Calculated properties

We ran PBEsol+DMFT on a neutral Sr monovacancy (V_Sr) in Sr2NiH5 in I4mm (32-atom cell) and found that its highest long-lived on-site d-electron moment in the paramagnetic (PM) phase is 0.124 μ_B and its highest instantaneous on-site magnetic moment of the d electrons is 0.946 μ_B.
We ran PBEsol+DMFT on MoNi2Al in P4/mmm and found that its highest long-lived on-site d-electron moment in the paramagnetic (PM) phase is 0.089 μ_B, its highest instantaneous on-site magnetic moment of the d electrons is 1.772 μ_B and its quasiparticle mass enhancement factor m*/mb is 1.269.